Relaxed structures from a DFT study of these cases:
- an O vacancy with added H near the interface of HfO2 on GaN(0001)
- an O vacancy near the interface of HfO2 on GaN(0001)

They can include metastable forms and reference structures, such as a clean host or a free molecule. Learned potentials proposed many of the starting structures, and made any amorphous part.

A periodic cell (Ga75H5Hf36N75O72, net moment 1 μB), relaxed in HSE06:
263
Lattice="11.4785 0 0 -0.4415 11.47 0 0.3635 -0.1144 23.3649" pbc="T T T"
N 6.723 0.421 0.087
N 8.952 2.602 0.088
N 5.781 3.378 0.085
N 2.57 3.978 0.111
N 4.892 6.387 0.123
N 1.838 7.025 0.149
N 10.251 7.872 0.1
N 0.995 10.253 0.115
N 0.575 1.59 0.189
N 10.979 4.721 0.155
N 7 8.635 0.208
N 4.167 9.345 0.217
N 8.011 5.636 0.274
N 9.333 10.927 0.334
N 3.67 0.98 0.365
Ga 4.376 4.57 0.722
Ga 0.556 8.429 0.705
Ga 8.819 9.078 0.728
Ga 8.487 0.845 0.791
Ga 10.736 2.91 0.825
Ga 7.549 3.788 0.784
Ga 1.264 5.26 0.805
Ga 9.836 6.107 0.829
Ga 5.842 10.077 0.847
Ga 2.8 10.597 0.766
Ga 5.395 1.627 0.874
Ga 2.251 2.202 0.899
Ga 6.633 6.86 0.947
Ga 3.558 7.609 0.897
Ga -0.333 11.387 0.992
N 4.452 4.574 2.722
N 0.519 8.391 2.708
N 8.887 9.135 2.727
N 8.475 0.763 2.756
N 5.388 1.541 2.806
N 2.277 2.257 2.833
N 10.684 3.001 2.793
N 7.582 3.814 2.757
N 1.364 5.316 2.765
N 9.783 6.1 2.782
N 3.585 7.62 2.823
N 5.833 9.977 2.8
N 2.737 10.667 2.759
N 6.671 6.854 2.851
N -0.368 11.414 2.888
Ga 6.72 0.273 3.433
Ga 3.618 0.978 3.408
Ga 8.909 2.535 3.413
Ga 5.805 3.335 3.4
Ga 2.705 4.059 3.405
Ga 11.091 4.8 3.414
Ga 8.026 5.586 3.433
Ga 4.895 6.332 3.432
Ga 1.803 7.103 3.4
Ga 10.23 7.894 3.382
Ga 7.136 8.664 3.413
Ga 4.064 9.418 3.406
Ga 0.99 10.138 3.424
Ga 9.314 10.913 3.414
Ga 0.513 1.748 3.465
N 6.717 0.24 5.378
N 3.617 0.988 5.358
N 0.51 1.76 5.403
N 8.911 2.526 5.376
N 5.82 3.309 5.358
N 2.719 4.063 5.364
N 11.102 4.815 5.376
N 8.022 5.588 5.385
N 4.921 6.35 5.378
N 1.824 7.108 5.363
N 10.226 7.884 5.353
N 7.14 8.646 5.369
N 4.059 9.404 5.364
N 0.967 10.156 5.378
N 9.332 10.927 5.369
Ga 8.475 0.743 6.026
Ga 5.384 1.511 5.976
Ga 2.29 2.266 5.98
Ga 10.67 3.04 6.033
Ga 7.591 3.799 6.01
Ga 4.488 4.568 5.997
Ga 1.388 5.328 6.008
Ga 9.791 6.103 6.01
Ga 6.689 6.867 6.008
Ga 3.592 7.626 5.997
Ga 0.505 8.379 6.011
Ga 8.901 9.148 6.018
Ga 5.821 9.921 6.002
Ga 2.735 10.675 5.996
Ga 11.105 11.433 5.991
N 11.547 -0.024 7.94
N 5.398 1.494 7.917
N 2.298 2.266 7.922
N 4.506 4.565 7.942
N 2.733 10.679 7.944
N 8.484 0.736 7.984
N 10.688 3.044 8.003
N 7.611 3.788 7.968
N 1.394 5.327 7.975
N 9.787 6.099 7.973
N 6.688 6.87 7.969
N 3.592 7.625 7.96
N 0.5 8.379 7.968
N 8.901 9.152 7.974
N 5.818 9.914 7.953
Ga 3.633 1.004 8.547
Ga 5.828 3.269 8.547
Ga 2.74 4.041 8.548
Ga 6.706 0.219 8.591
Ga 0.548 1.746 8.581
Ga 8.932 2.509 8.628
Ga 11.105 4.839 8.639
Ga 8.015 5.592 8.586
Ga 4.917 6.352 8.592
Ga 1.83 7.116 8.6
Ga 10.208 7.88 8.632
Ga 7.137 8.659 8.631
Ga 4.058 9.409 8.59
Ga 0.955 10.179 8.55
Ga 9.365 10.924 8.629
N 6.721 0.205 10.538
N 3.662 1.014 10.472
N 0.599 1.735 10.54
N 5.845 3.249 10.476
N 2.773 4.03 10.485
N 7.989 5.586 10.536
N 4.044 9.417 10.546
N 0.954 10.187 10.483
N 8.968 2.495 10.627
N 11.113 4.865 10.644
N 4.889 6.351 10.559
N 1.81 7.114 10.581
N 10.199 7.885 10.588
N 7.125 8.672 10.585
N 9.387 10.925 10.59
Ga 7.584 3.783 11.069
Ga 4.536 4.521 11.108
Ga 1.474 5.275 11.129
Ga 6.676 6.889 11.143
Ga 0.48 8.444 11.105
Ga 2.719 10.72 11.072
Ga 11.592 -0.033 11.212
Ga 8.47 0.667 11.17
Ga 5.413 1.487 11.18
Ga 2.379 2.268 11.16
Ga 10.794 3.033 11.201
Ga 3.573 7.655 11.178
Ga 9.717 6.128 11.276
Ga 8.891 9.155 11.331
Ga 5.786 9.938 11.258
H 10.401 2.549 12.929
O 7.495 3.688 12.948
O 4.77 4.219 12.941
O 2.051 5.292 12.939
H 8.866 9.24 12.886
O 2.491 11.031 12.853
O 5.392 1.253 12.988
O 9.286 6.255 13.049
O 6.4 6.888 12.984
O 0.627 8.642 12.979
O 0.293 0.118 13.081
O 8.295 0.559 13.095
O 2.579 2.393 13.055
O 3.386 7.878 13.062
O 5.643 9.909 13.125
Hf 0.616 1.965 13.932
Hf 1.535 7.07 13.887
Hf 8.681 2.403 13.956
Hf 6.371 5.095 14.078
Hf 3.882 0.852 14.155
Hf 5.123 8.025 14.174
Hf 3.283 4.317 14.31
Hf 1.196 10.236 14.31
O 4.671 6.044 14.608
Hf 6.818 11.041 14.603
O 11.44 6.021 14.689
O 9.16 4.06 14.978
Hf 9.43 6.187 14.979
O 6.801 8.979 14.989
O 1.818 0.846 15.078
O 1.415 3.443 15.149
O 3.02 10.501 15.187
O 10.411 1.816 15.331
O 2.4 5.916 15.42
O 7.681 1.69 15.509
O 3.938 2.528 15.482
O 7.444 6.218 15.538
O 1.437 8.304 15.468
O 5.533 0.381 15.557
O 5.996 4.072 15.768
O 11.298 10.171 15.775
O 8.51 10.744 15.861
O 4.261 8.398 16.088
O 9.676 7.949 16.21
Hf 0.683 4.969 16.321
Hf 10.701 0.189 16.655
Hf 5.965 2.221 16.714
Hf 7.844 8.893 16.665
Hf 9.395 3.158 16.881
O 9.957 5.284 16.862
Hf 4.153 10.39 16.858
Hf 2.972 7.131 16.991
Hf 2.506 2.222 17.06
Hf -0.012 8.595 17.145
O 6.203 10.159 17.141
O 2.422 4.346 17.345
O 4.654 5.874 17.311
Hf 6.682 5.454 17.405
O 0.825 1.213 17.531
O 7.55 3.459 17.533
O 0.726 6.617 17.496
O 11.369 3.622 17.609
O 3.531 0.528 17.725
O 6.936 7.492 17.867
O 2.064 8.911 17.853
O 9.797 1.457 18.015
O 4.406 2.827 18.121
O 10.613 10.2 18.169
O 6.109 0.926 18.359
O 8.184 9.584 18.671
Hf 3.824 4.745 18.792
O 8.393 5.783 18.843
Hf 10.357 5.625 18.864
O 4.401 9.863 18.858
O 3.058 6.723 19.061
O 10.413 7.647 19.12
Hf 11.511 2.262 19.192
O 5.862 4.83 19.233
Hf 6.365 10.568 19.165
O 2.092 2.744 19.321
Hf 4.333 1.134 19.632
O 10.072 3.725 19.649
Hf 7.899 7.59 19.707
Hf 2.842 8.915 19.716
Hf 9.643 10.474 19.944
O 11.402 0.558 20.297
O 8.361 0.165 20.428
O 6.424 8.905 20.424
O 2.335 10.697 20.378
O 5.719 0.055 20.748
O 5.549 2.496 20.704
O 1.357 5.119 20.787
O 3.902 4.705 20.944
O 1.347 7.886 20.853
O 9.031 8.74 20.991
Hf 6.157 4.401 21.143
O 10.063 5.899 21.077
O 3.996 7.919 21.128
O 6.878 6.457 21.176
O 11.152 9.866 21.245
O 2.95 1.481 21.316
O 11.663 2.839 21.295
O 7.932 3.407 21.276
Hf 10.832 7.83 21.299
Hf 2.126 3.342 21.435
Hf 2.637 6.437 21.447
Hf 7.1 1.336 21.501
Hf 1.435 -0.059 21.617
Hf 9.995 3.924 21.683
Hf 5.777 8.022 22.066
H 8.27 5.757 22.649
H 3.982 0.97 22.714
H 9.802 10.81 22.69

A periodic cell (Ga75H5Hf36N75O72, net moment 1 μB), relaxed in HSE06:
263
Lattice="11.4785 0 0 -0.4415 11.47 0 0.3635 -0.1144 23.3649" pbc="T T T"
N 6.719 0.422 0.087
N 8.949 2.603 0.09
N 5.777 3.381 0.085
N 2.565 3.979 0.113
N 4.886 6.391 0.129
N 10.247 7.872 0.099
N 0.991 10.255 0.113
N 0.571 1.594 0.191
N 10.975 4.721 0.154
N 1.833 7.025 0.154
N 6.996 8.636 0.21
N 4.162 9.347 0.219
N 8.005 5.638 0.277
N 9.329 10.928 0.333
N 3.666 0.981 0.367
Ga 4.371 4.572 0.723
Ga 0.551 8.431 0.706
Ga 8.816 9.079 0.729
Ga 8.483 0.846 0.793
Ga 10.731 2.912 0.827
Ga 7.546 3.789 0.785
Ga 1.259 5.259 0.808
Ga 9.832 6.107 0.829
Ga 5.837 10.078 0.848
Ga 2.793 10.599 0.769
Ga 5.391 1.629 0.874
Ga 2.246 2.204 0.903
Ga 3.552 7.611 0.902
Ga 6.629 6.861 0.951
Ga -0.336 11.39 0.99
N 4.444 4.575 2.725
N 0.513 8.394 2.711
N 8.882 9.138 2.729
N 8.47 0.764 2.759
N 5.381 1.542 2.808
N 2.27 2.259 2.837
N 10.678 3.003 2.796
N 7.576 3.815 2.759
N 1.357 5.316 2.769
N 9.778 6.101 2.784
N 3.578 7.622 2.827
N 5.826 9.978 2.802
N 2.729 10.669 2.763
N 6.665 6.856 2.854
N -0.374 11.417 2.887
Ga 6.714 0.275 3.435
Ga 3.61 0.981 3.412
Ga 8.903 2.537 3.416
Ga 5.798 3.337 3.401
Ga 2.697 4.06 3.411
Ga 11.085 4.801 3.418
Ga 8.021 5.587 3.435
Ga 4.888 6.334 3.433
Ga 1.796 7.105 3.403
Ga 10.224 7.895 3.385
Ga 7.131 8.667 3.414
Ga 4.057 9.421 3.409
Ga 0.982 10.142 3.429
Ga 9.31 10.915 3.419
Ga 0.506 1.749 3.469
N 6.709 0.242 5.379
N 3.606 0.992 5.365
N 0.501 1.762 5.408
N 8.904 2.529 5.38
N 5.812 3.311 5.359
N 2.709 4.063 5.372
N 11.093 4.816 5.381
N 8.015 5.59 5.387
N 4.913 6.352 5.38
N 1.815 7.11 5.367
N 10.218 7.885 5.356
N 7.134 8.649 5.37
N 4.051 9.406 5.366
N 0.956 10.161 5.385
N 9.328 10.931 5.376
Ga 11.54 -0.029 6.007
Ga 8.468 0.746 6.029
Ga 5.376 1.513 5.976
Ga 2.277 2.268 5.994
Ga 10.663 3.041 6.042
Ga 7.582 3.802 6.01
Ga 4.479 4.571 5.998
Ga 1.377 5.33 6.015
Ga 9.783 6.104 6.015
Ga 6.682 6.87 6.008
Ga 3.584 7.628 5.999
Ga 0.497 8.382 6.015
Ga 8.894 9.151 6.02
Ga 5.813 9.923 6.003
Ga 2.727 10.677 5.999
N 5.389 1.496 7.917
N 2.277 2.266 7.941
N 4.493 4.567 7.943
N 2.724 10.679 7.946
N 11.542 -0.009 7.963
N 8.476 0.738 7.988
N 10.677 3.044 8.011
N 7.599 3.792 7.968
N 1.379 5.329 7.982
N 9.779 6.1 7.977
N 6.678 6.874 7.97
N 3.582 7.626 7.962
N 0.491 8.383 7.971
N 8.894 9.156 7.976
N 5.81 9.915 7.952
Ga 3.623 1.004 8.544
Ga 5.816 3.273 8.544
Ga 6.698 0.22 8.59
Ga 0.528 1.761 8.628
Ga 8.921 2.513 8.63
Ga 2.728 4.046 8.552
Ga 8.005 5.596 8.585
Ga 4.908 6.354 8.593
Ga 1.82 7.117 8.604
Ga 10.2 7.882 8.635
Ga 7.13 8.662 8.632
Ga 4.05 9.409 8.591
Ga 0.947 10.182 8.558
Ga 9.357 10.926 8.636
Ga 11.091 4.835 8.655
N 6.713 0.203 10.535
N 3.655 1.01 10.468
N 5.827 3.254 10.472
N 2.76 4.033 10.489
N 7.978 5.591 10.535
N 4.038 9.415 10.547
N 0.946 10.191 10.49
N 0.573 1.764 10.61
N 8.935 2.497 10.635
N 11.094 4.852 10.645
N 4.88 6.353 10.56
N 1.8 7.112 10.586
N 10.193 7.886 10.59
N 7.118 8.675 10.586
N 9.382 10.925 10.596
Ga 7.56 3.792 11.065
Ga 4.522 4.526 11.111
Ga 1.454 5.271 11.132
Ga 6.667 6.894 11.143
Ga 0.473 8.445 11.112
Ga 2.714 10.717 11.073
Ga 11.582 -0.033 11.23
Ga 8.461 0.664 11.171
Ga 5.408 1.488 11.17
Ga 2.384 2.267 11.153
Ga 3.564 7.654 11.18
Ga 10.735 3.034 11.301
Ga 9.712 6.126 11.271
Ga 8.884 9.153 11.334
Ga 5.778 9.938 11.26
H 0.112 3.459 12.756
O 7.496 3.692 12.945
O 4.776 4.216 12.94
O 2.076 5.288 12.935
H 8.862 9.24 12.889
O 2.514 11.018 12.857
O 5.398 1.262 12.975
O 2.583 2.374 13.047
O 9.282 6.263 13.043
O 6.395 6.893 12.985
O 0.635 8.626 12.987
O 0.33 0.067 13.096
O 8.283 0.544 13.091
O 3.387 7.881 13.065
O 5.646 9.909 13.13
Hf 0.656 1.916 13.932
Hf 8.712 2.403 13.895
Hf 1.544 7.051 13.886
Hf 3.908 0.841 14.149
Hf 6.373 5.1 14.074
Hf 5.12 8.03 14.18
Hf 3.295 4.31 14.314
Hf 1.229 10.206 14.317
O 4.673 6.046 14.61
Hf 6.84 11.031 14.602
O 11.449 6.005 14.682
O 9.206 4.045 14.938
Hf 9.438 6.18 14.97
O 6.809 8.971 14.99
O 1.853 0.824 15.096
O 10.451 1.792 15.242
O 1.465 3.396 15.191
O 3.065 10.484 15.177
O 2.404 5.895 15.422
O 5.57 0.39 15.549
O 7.734 1.727 15.493
O 3.969 2.516 15.477
O 7.454 6.206 15.533
O 1.464 8.282 15.473
O 5.998 4.075 15.764
O 11.323 10.152 15.774
O 8.524 10.736 15.852
O 4.27 8.392 16.104
O 9.682 7.939 16.203
Hf 0.683 4.944 16.31
Hf 10.719 0.176 16.636
Hf 5.974 2.225 16.703
Hf 7.856 8.884 16.664
Hf 9.375 3.143 16.839
O 9.934 5.268 16.854
Hf 4.181 10.397 16.857
Hf 2.511 2.222 17.04
Hf 2.97 7.125 16.988
O 6.222 10.159 17.139
Hf -0.009 8.579 17.153
O 4.654 5.866 17.309
O 2.415 4.344 17.362
Hf 6.682 5.454 17.403
O 0.83 1.207 17.517
O 7.551 3.461 17.53
O 0.709 6.59 17.49
O 11.352 3.599 17.58
O 3.536 0.521 17.714
O 6.935 7.49 17.862
O 2.039 8.888 17.865
O 9.796 1.451 17.97
O 4.411 2.824 18.112
O 10.603 10.198 18.153
O 6.105 0.916 18.346
O 8.183 9.572 18.673
Hf 3.825 4.743 18.793
Hf 10.351 5.621 18.846
O 8.388 5.784 18.845
O 4.404 9.846 18.849
O 3.059 6.718 19.058
O 10.424 7.647 19.11
Hf 11.511 2.259 19.174
O 5.866 4.827 19.231
Hf 6.366 10.562 19.165
O 2.088 2.731 19.32
Hf 4.331 1.135 19.62
O 10.083 3.727 19.643
Hf 7.891 7.587 19.711
Hf 2.842 8.904 19.715
Hf 9.644 10.465 19.936
O 11.399 0.551 20.279
O 8.362 0.16 20.422
O 6.42 8.902 20.428
O 2.331 10.69 20.37
O 5.718 0.053 20.739
O 5.553 2.491 20.697
O 1.36 5.111 20.793
O 3.906 4.699 20.944
O 1.349 7.877 20.858
O 9.032 8.73 20.987
Hf 6.158 4.397 21.14
O 10.062 5.896 21.07
O 3.994 7.912 21.13
O 6.872 6.454 21.18
O 11.153 9.86 21.237
O 2.952 1.474 21.314
O 11.66 2.827 21.289
O 7.935 3.401 21.273
Hf 10.833 7.821 21.297
Hf 2.12 3.332 21.435
Hf 7.099 1.331 21.497
Hf 2.638 6.429 21.455
Hf 1.433 -0.064 21.606
Hf 9.997 3.921 21.675
Hf 5.772 8.019 22.072
H 3.975 0.971 22.716
H 8.265 5.757 22.652
H 9.795 10.81 22.688

A periodic cell (Ga75H5Hf36N75O72, charge -1), relaxed in HSE06:
263
Lattice="11.4785 0 0 -0.4415 11.47 0 0.3635 -0.1144 23.3649" pbc="T T T"
N 6.714 0.412 0.09
N 8.938 2.59 0.084
N 5.775 3.363 0.084
N 2.563 3.969 0.114
N 4.886 6.377 0.122
N 10.242 7.866 0.103
N 0.984 10.245 0.12
N 0.563 1.58 0.192
N 10.967 4.714 0.157
N 1.83 7.018 0.151
N 6.99 8.627 0.215
N 4.157 9.337 0.222
N 8 5.63 0.28
N 9.322 10.916 0.337
N 3.656 0.97 0.363
Ga 4.367 4.558 0.719
Ga 0.547 8.421 0.71
Ga 8.81 9.069 0.734
Ga 8.477 0.834 0.795
Ga 10.721 2.9 0.821
Ga 7.542 3.778 0.783
Ga 1.255 5.251 0.803
Ga 9.826 6.101 0.832
Ga 2.785 10.587 0.769
Ga 5.382 1.614 0.874
Ga 2.239 2.196 0.9
Ga 3.549 7.599 0.897
Ga 5.83 10.069 0.85
Ga 6.622 6.851 0.951
Ga -0.343 11.376 0.993
N 4.434 4.562 2.723
N 0.505 8.381 2.715
N 8.874 9.123 2.733
N 8.46 0.751 2.76
N 5.369 1.529 2.807
N 2.26 2.248 2.835
N 10.668 2.991 2.791
N 7.567 3.804 2.758
N 1.348 5.304 2.767
N 9.769 6.09 2.785
N 3.568 7.608 2.824
N 5.816 9.965 2.804
N 2.72 10.657 2.765
N 6.655 6.843 2.855
N -0.383 11.404 2.889
Ga 6.703 0.263 3.435
Ga 3.598 0.969 3.416
Ga 8.894 2.525 3.417
Ga 5.788 3.324 3.4
Ga 2.686 4.048 3.414
Ga 11.076 4.788 3.42
Ga 8.013 5.575 3.438
Ga 4.878 6.321 3.436
Ga 1.786 7.09 3.409
Ga 10.217 7.881 3.393
Ga 7.121 8.654 3.417
Ga 4.046 9.406 3.411
Ga 0.972 10.128 3.435
Ga 9.302 10.902 3.422
Ga 0.496 1.737 3.47
N 6.693 0.228 5.375
N 3.59 0.979 5.366
N 0.489 1.749 5.406
N 8.891 2.515 5.376
N 5.795 3.298 5.354
N 2.692 4.05 5.374
N 11.082 4.801 5.38
N 8.005 5.578 5.387
N 4.898 6.338 5.381
N 1.801 7.092 5.372
N 10.208 7.868 5.362
N 7.122 8.634 5.371
N 4.035 9.389 5.368
N 0.944 10.145 5.389
N 9.318 10.914 5.374
Ga 8.456 0.729 6.025
Ga 5.361 1.5 5.978
Ga 2.26 2.255 6.006
Ga 7.567 3.788 6.009
Ga 4.462 4.556 6.005
Ga 1.359 5.313 6.034
Ga 9.775 6.085 6.029
Ga 6.669 6.855 6.012
Ga 3.567 7.611 6.009
Ga 0.486 8.365 6.029
Ga 8.885 9.135 6.025
Ga 5.799 9.907 6.003
Ga 2.713 10.664 6.006
Ga 11.087 11.429 6.015
Ga 10.651 3.027 6.05
N 5.371 1.482 7.913
N 2.259 2.254 7.949
N 4.472 4.554 7.945
N 5.792 9.897 7.947
N 2.709 10.665 7.95
N 11.53 -0.023 7.964
N 8.46 0.713 7.971
N 10.659 3.028 8.005
N 7.577 3.781 7.955
N 1.353 5.308 7.999
N 9.771 6.078 7.989
N 6.661 6.859 7.968
N 3.559 7.606 7.969
N 0.479 8.365 7.982
N 8.884 9.137 7.977
Ga 5.798 3.258 8.545
Ga 6.683 0.205 8.583
Ga 3.605 0.993 8.556
Ga 8.902 2.494 8.626
Ga 2.708 4.031 8.573
Ga 7.991 5.579 8.586
Ga 4.891 6.339 8.6
Ga 1.798 7.091 8.634
Ga 10.188 7.862 8.65
Ga 7.117 8.647 8.628
Ga 4.032 9.391 8.594
Ga 0.931 10.168 8.569
Ga 9.346 10.912 8.636
Ga 0.504 1.754 8.659
Ga 11.068 4.798 8.709
N 6.694 0.18 10.521
N 3.642 0.999 10.476
N 5.799 3.241 10.469
N 2.749 4.022 10.505
N 7.958 5.579 10.531
N 4.021 9.394 10.544
N 0.933 10.173 10.499
N 0.552 1.748 10.615
N 8.883 2.472 10.57
N 4.866 6.342 10.564
N 1.776 7.08 10.616
N 10.178 7.871 10.603
N 7.106 8.662 10.576
N 9.37 10.912 10.593
N 11.058 4.813 10.696
Ga 7.548 3.765 11.036
Ga 8.446 0.669 11.137
Ga 4.509 4.515 11.123
Ga 6.656 6.883 11.133
Ga 0.46 8.43 11.129
Ga 2.702 10.705 11.071
Ga 11.571 -0.031 11.234
Ga 5.4 1.472 11.172
Ga 2.356 2.261 11.176
Ga 1.418 5.213 11.197
Ga 3.545 7.635 11.191
Ga 5.764 9.924 11.247
Ga 9.694 6.099 11.284
Ga 8.869 9.146 11.332
Ga 10.681 2.987 11.509
H 0.739 3.452 12.572
O 7.516 3.702 12.915
O 4.829 4.238 12.949
H 8.835 9.246 12.887
O 2.556 10.99 12.861
O 5.469 1.227 12.982
O 2.178 5.348 12.954
O 6.404 6.911 12.978
O 0.636 8.645 13.003
O 0.371 0.098 13.097
O 8.319 0.582 13.065
O 2.721 2.325 13.058
O 9.244 6.282 13.052
O 3.406 7.91 13.078
O 5.664 9.909 13.113
Hf 0.683 2.016 13.846
Hf 8.798 2.451 13.826
Hf 1.569 7.083 13.896
Hf 3.936 0.852 14.13
Hf 6.435 5.118 14.061
Hf 5.144 8.048 14.18
Hf 3.362 4.353 14.334
Hf 1.235 10.261 14.314
O 4.711 6.062 14.616
Hf 6.862 11.085 14.56
O 11.462 6.013 14.662
O 9.129 4.096 14.935
Hf 9.448 6.212 14.974
O 6.808 9.022 14.994
O 1.866 0.872 15.09
O 1.5 3.438 15.148
O 10.476 1.847 15.229
O 3.067 10.519 15.202
O 2.424 5.933 15.441
O 7.77 1.762 15.477
O 4.025 2.519 15.479
O 7.459 6.262 15.54
O 1.472 8.304 15.494
O 5.606 0.393 15.553
O 6.017 4.108 15.756
O 11.321 10.169 15.767
O 8.531 10.769 15.841
O 4.279 8.416 16.114
O 9.688 7.964 16.206
Hf 0.702 4.957 16.296
Hf 10.739 0.223 16.596
Hf 6.017 2.241 16.67
Hf 7.858 8.922 16.66
Hf 9.367 3.155 16.802
O 9.939 5.279 16.838
Hf 4.204 10.425 16.859
Hf 2.53 2.209 16.982
Hf 2.976 7.161 16.995
Hf -0.006 8.609 17.145
O 6.233 10.16 17.175
O 2.43 4.324 17.329
O 4.65 5.884 17.312
Hf 6.684 5.481 17.394
O 0.847 1.226 17.515
O 7.557 3.482 17.532
O 0.688 6.593 17.499
O 11.354 3.613 17.555
O 3.536 0.528 17.723
O 6.944 7.513 17.865
O 2.028 8.897 17.887
O 9.809 1.47 17.952
O 4.424 2.829 18.107
O 10.607 10.224 18.139
O 6.111 0.926 18.334
O 8.194 9.59 18.682
Hf 3.82 4.737 18.777
Hf 10.36 5.641 18.823
O 8.393 5.798 18.832
O 4.402 9.872 18.861
O 3.043 6.712 19.066
O 10.397 7.665 19.12
Hf 11.526 2.282 19.155
O 5.863 4.848 19.227
Hf 6.375 10.576 19.18
O 2.089 2.795 19.333
Hf 4.357 1.168 19.599
O 10.109 3.756 19.639
Hf 7.914 7.604 19.701
Hf 2.846 8.921 19.725
Hf 9.656 10.488 19.925
O 11.421 0.567 20.256
O 8.374 0.188 20.428
O 6.428 8.914 20.433
O 2.325 10.68 20.404
O 5.731 0.082 20.743
O 5.571 2.515 20.687
O 1.325 5.127 20.832
O 3.892 4.707 20.934
O 1.341 7.892 20.86
O 9.031 8.757 20.997
Hf 6.16 4.421 21.128
O 10.051 5.916 21.072
O 3.999 7.916 21.129
O 6.883 6.466 21.174
O 11.146 9.882 21.245
O 2.954 1.483 21.3
O 11.659 2.822 21.293
O 7.943 3.433 21.273
Hf 10.826 7.837 21.299
Hf 2.119 3.34 21.422
Hf 2.629 6.436 21.441
Hf 7.11 1.356 21.507
Hf 1.427 -0.044 21.61
Hf 10.009 3.942 21.666
Hf 5.778 8.018 22.063
H 3.969 0.96 22.711
H 8.263 5.749 22.655
H 9.788 10.792 22.693
